CaZnBr2 (R-3m) was studied in r²SCAN+rVV10, where its volume equals 39.3 Å^3/atom.